Task: estimate the PBEsol + Landauer transport result for the Σ5 (210)[001] symmetric tilt grain boundary in C11b WSi2 (remark: the same calculation in r2SCAN missed its lab check on pure metals' clean boundaries; sensitive to the cell, as the crystal has few channels).
Answer: specific resistance 8.20 fΩ m², mean electron reflection probability 53.1 % and Landauer conductance per area 0.06471 ×10¹⁵ S/m²